formula, case, functional, remark, Mg-C bond length (min) [angstrom], longest Mg–C bond [angstrom], shortest Mg–O bond length to the surface [angstrom], maximum bond length r_max(Mg–O_surf) [angstrom], height above the topmost non-hydrogen atom of the adsorbate-free surface [angstrom]
surface-hydroxylated anatase TiO2(001) (4.7 OH_t/nm²), "Mg atom (in C5H5Mg; bonded to 5 C, and to 3 O of the surface) of the adsorbed product of the step O-H* + MgCp2 → O-Mg(C5H5)* + CpH, surface concentration Γ = 0.78 nm⁻²", r2SCAN+rVV10, the real surface's full reconstruction is left out; the product may have lower forms, 2.34, 2.44, 1.96, 2.17, 0.8